{"formula": "CrZr6Sb2", "sg": "P-62m, no. 189", "xc": "PBEsol", "softest optical mode frequency at q = 0 (negative if unstable) [cm-1]": 86.28}
{"formula": "C10H12O8", "sg": "P-1, no. 2", "case": "P = 4.5 GPa", "xc": "rVV10", "softest optical mode frequency at q = 0 (negative if unstable) [cm-1]": 75.24}
{"formula": "MgMnCuPt", "sg": "F-43m", "xc": "MACE-MPA-0 (machine-learned potential)", "remark": "not the ground state", "softest optical mode frequency at q = 0 (negative if unstable) [cm-1]": 100.7}
{"formula": "Ba2Si3O8", "sg": "P21", "case": "-1.5% biaxial strain in the (001) plane", "xc": "r2SCAN+D3(BJ)-ATM", "softest optical mode frequency at q = 0 (negative if unstable) [cm-1]": 57.62}